{"compound": "Nb6NiGa", "space_group": "Pm-3", "method": "r²SCAN", "net magnetic moment μ [μB per atom]": 0.23}
{"compound": "Ba2Pt3NbO12", "space_group": "C2", "method": "r²SCAN", "net magnetic moment μ [μB per atom]": 0.17}
{"compound": "Mg2NiBr6", "space_group": "C2/m", "method": "r2SCAN+U+rVV10", "net magnetic moment μ [μB per atom]": 0.00}
{"compound": "K2NaPu3O12 (potassium sodium plutonium oxide)", "space_group": "R-3m", "method": "r2SCAN+U", "net magnetic moment μ [μB per atom]": 0.06}